Q: What does DFT-PBE give for spinel cadmium chromite (Fd-3m, #227) (opposite spins on successive (001) layers)?
A: The calculated energy band gap is 1.4 eV.

Task: estimate the PET-MAD-S 1.6 (machine-learned potential) result for Ga2InB2As5 (I-4m2, #119).
Answer: ΔH_f -0.1 eV/atom

Q: What does EAM (force field) give for Al2Cu3Co2 (R3m, #160)?
A: The C44 is 25.77 GPa, the VRH Poisson's ratio is 0.340, the longitudinal wave speed c_L in a polycrystal is 4.331 km/s, the speed of sound (shear waves, polycrystal) is 2.134 km/s and the Debye temperature from elastic constants is 303.9 K.

Q: What does PW91 give for InBN2 (P3m1)?
A: The volume is 11 Å^3/atom.

Q: What does SevenNet-0 (machine-learned potential) give for ZrHfGe2O8 (I-4, #82) (-0.75% (001) biaxial strain)?
A: The total energy per atom referenced to zero strain is 1.546 meV per atom and the average in-plane normal stress (+ tensile, − compressive) is -3.128 GPa.

Task: estimate the DFT-PBEsol result for Zr4Nb2CN5 (Pm) (+1% biaxial strain in the (100) plane).
Answer: cell length a 5.493 Å, lattice parameter b 3.222 Å, c-axis lattice parameter 7.868 Å, volumetric mass density 7.545 g/cm³, mean distance to the closest neighbouring atom 2.235 Å and minimum distance from Nb to its nearest neighbors 2.211 Å

Task: estimate the optB88-vdW result for Cu2NbYSi4 (P4mm, #99).
Answer: ΔH_f -0.3 eV/atom

Q: What does vdW-DF-cx give for hcp zinc (P63/mmc, #194) (under 6 GPa pressure)?
A: The N(E) within ~0.2 eV of E_F is 0.169 states/eV per atom and the average v_F is 14.59 10⁵ m/s.

Task: estimate the MACE-MPA-0 (machine-learned potential) result for HfZr2CN2 (P-3m1).
Answer: ΔH_f -1.5 eV/atom

Task: estimate the PBE+D3(BJ) result for Sn2In2Ag (I4/mmm, #139) (+2% strain along the [110] axis, no transverse cell relaxation).
Answer: N(E) within ~0.2 eV of E_F 0.431 states/eV per atom

Q: What does DFT-PBE give for TiSi2O6 (C2) (+1.5% biaxial strain in the (001) plane)?
A: The wavenumber of the lowest-lying optical phonon at the Brillouin zone centre (negative if imaginary) is 69.61 cm^-1.

Task: estimate the PBE+D4 result for zinc-blende GaSb (F-43m) (+2.4% biaxial strain in the (110) plane, other dimensions held).
Answer: total energy per atom referenced to zero strain 12.64 meV per atom and average in-plane normal stress (+ tensile, − compressive) 2.635 GPa

Q: What does DFT-PBEsol give for Al3Y2BN6 (Cm, #8) (keeping the In2Al3BN6 lattice)?
A: The conduction-band effective mass is 0.87 m0.

Q: What does DFT-PBE give for EuMg (Pm-3m, #221) (-2% [001] uniaxial strain) (remark: without LO-TO splitting)?
A: The top zone-centre optical mode is 181 cm^-1.

Task: estimate the DFT-PBE result for ZrHfCN (P-6m2, #187) (-3% (0001) biaxial strain).
Answer: cell length a 3.126 Å, c-axis lattice parameter 11.18 Å, volumetric mass density 10.38 g/cm³, mean distance to the closest neighbouring atom 2.256 Å, minimum distance from C to its nearest neighbors 2.235 Å and maximum first-shell bond length around carbon 2.310 Å

Q: What does GW (G0W0@PBE) give for CuPt-ordered Ga0.5Al0.5As (R3m, #160)?
A: The calculated energy band gap is 1.7 eV.